DFT results

Within HSE06 + spin-orbit coupling, O12 Te1 Tl6 in R3̄ (remark: The holes are so heavy that they may hop rather than move in bands, which the calculation assumes) is found to have a thermoelectric power of the undoped crystal at 600 K of -602 uV/K and a thermoelectric power of the undoped crystal at 900 K of -390 uV/K.
Within HSE06 + spin-orbit coupling, bismuth selenide (Bi₂Se₃) in P2₁/m is found to have a thermoelectric power of the undoped crystal at 300 K of -647 uV/K.
Within HSE06 + spin-orbit coupling, GaAlSbAs in R3m is found to have a thermoelectric power of the undoped crystal at 300 K of -54 uV/K, a thermoelectric power of the undoped crystal at 600 K of -59 uV/K and a thermoelectric power of the undoped crystal at 900 K of -58 uV/K.
Within r²SCAN + spin-orbit coupling, intermetallic LaCuSn in P6₃/mmc (remark: The undoped crystal's own electrons and holes change the coefficient by 10 μV/K or more up to 10²⁰ per cm³ at 300 K, up to 10²¹ at 600 K and up to 10²¹ at 900 K, and the second set's often at heavier doping and lower temperature too. Those values, of which some even have their sign reversed, hang on the overlap, and on giving electrons and holes the same relaxation time. r2SCAN can close a real gap. HSE06 gives these bands no gap) is found to have a Seebeck coefficient Sc of the undoped material at 600 K of 4 uV/K.